When ordered GeS0.5Te0.5 [Cm] is calculated with GGA-PBEsol, the hole mass (harmonic mean over directions) is 0.089 m_e.
We ran DFT-LDA on NaLiTaVO6 [R3] (-1.2% biaxial strain in the (11-20) plane) and found that its hole mass (harmonic mean over directions) is 3.334 m_e, its energy relative to the unstrained cell is 2.683 meV/atom and its mean in-plane stress, positive in tension is -3.139 GPa.
We ran PBE+D3 on AlSb [F-43m] (+1% uniaxial strain along [111]) and found that its hole mass (harmonic mean over directions) is 0.174 m_e. As measured, unstrained AlSb (F-43m) has a hole mass of 0.4 m_e.
When AsO4Sc [I-4] is calculated with revPBE+D3(BJ)-ATM (remark: doubtful), the hole mass (harmonic mean over directions) is 4.842 m_e.
We ran GGA-PBEsol on HfO6Pb2Ti [P4mm] (biaxial ε∥ = +0.8%, (001) plane) and found that its hole mass (harmonic mean over directions) is 0.549 m_e.
When anhydrite (CaO4S) [Cmcm] (biaxial ε∥ = -0.5%, (100) plane) is calculated with GGA-PBEsol (remark: doubtful), the hole mass (harmonic mean over directions) is 3.606 m_e.
We ran LAK on LiAlH4 [I41/a] (+1% uniaxial strain along [001]) and found that its hole mass (harmonic mean over directions) is 3.280 m_e, its energy relative to the unstrained cell is 0.013 meV/atom and its uniaxial stress, positive in tension is 0.205 GPa.
We ran GGA-PBE on Ga4ScAlN6 [Cm] (-3.6% uniaxial strain along [001]) and found that its hole mass (harmonic mean over directions) is 0.777 m_e, its energy relative to the unstrained cell is 10.16 meV/atom and its uniaxial stress, positive in tension is -7.317 GPa.
When Cd2Mg3S8Zn3 [Cmm2] is calculated with GLLB-SC, the hole mass (harmonic mean over directions) is 0.604 m_e.
We ran revTPSS on ordered Ge0.5Si0.5O2 [Cc] (biaxial ε∥ = +1%, (100) plane) (remark: doubtful) and found that its hole mass (harmonic mean over directions) is 6.249 m_e.
When GaAl2N3 [P3m1] (+2% uniaxial strain along [0001]) is calculated with GGA-PBE (remark: doubtful), the hole mass (harmonic mean over directions) is 0.545 m_e.
We ran rev-vdW-DF2 on BiGaGe2S5 [P3m1] and found that its hole mass (harmonic mean over directions) is 0.508 m_e.
When a 2D form of B2NP (uniaxial Δa/a0 = -0.8%, with a the shortest lattice vector) is calculated with GFN1-xTB (tight binding), the hole mass (harmonic mean over directions) is 0.336 m_e, the energy relative to the unstrained cell is 1.233 meV/atom and the uniaxial stress, positive in tension is -1.346 N/m.
When OSr [P4/nmm] is calculated with GGA-PBE (remark: doubtful), the hole mass (harmonic mean over directions) is 1.473 m_e.
When RbSrI3 [Pnma] is calculated with GGA-PBEsol (remark: doubtful), the hole mass (harmonic mean over directions) is 0.998 m_e.
We ran PBE+D3(BJ) on HfSSe [R3m] (+2% uniaxial deformation along [1-100], cell otherwise fixed) and found that its hole mass (harmonic mean over directions) is 0.357 m_e.
When ordered In0.5Al1.5Se3 [Cm] is calculated with DFT-LDA (remark: doubtful), the hole mass (harmonic mean over directions) is 0.862 m_e.
We ran AM05 on Al5As6In [P3m1] ([1-100]–[11-20] shear strain: +2.4%) and found that its hole mass (harmonic mean over directions) is 0.247 m_e, its energy relative to the unstrained cell is 1.790 meV/atom and its shear stress is 0.990 GPa.
When wurtzite AlN [P63mc] (+1.6% uniaxial strain along [0001], other dimensions held) is calculated with GGA-PBE, the hole mass (harmonic mean over directions) is 0.738 m_e, the energy relative to the unstrained cell is 2.681 meV/atom and the uniaxial stress, positive in tension is 5.619 GPa.
We ran r2SCAN+rVV10 on SrMgS2 [P4/mmm] (on the lattice of SrMgSe2) and found that its hole mass (harmonic mean over directions) is 0.526 m_e.
We ran r2SCAN+D3(BJ)-ATM on Ga3O6Y [R3] ((0001) plane strained biaxially by -3%, remaining dimensions unchanged) (remark: doubtful) and found that its hole mass (harmonic mean over directions) is 2.736 m_e.
When a sheet of In2Ga2SSe3 (+0.75% biaxial strain in its plane) is calculated with GGA-PBE (remark: doubtful), the hole mass (harmonic mean over directions) is 2.941 m_e.
We ran PBE+D3 on Ge4N4OS [Cm] and found that its hole mass (harmonic mean over directions) is 2.078 m_e.
We ran GGA-PBEsol on SrCeO3 [P3m1] and found that its hole mass (harmonic mean over directions) is 2.732 m_e.